Calculated properties

With vdW-DF3-opt2, we obtain for kagome Bi₅Ti₃Cs an elastic stiffness constant C33 of 24.8 GPa, an elastic stiffness constant C44 of 12.5 GPa and an elastic stiffness constant C66 of 25.1 GPa.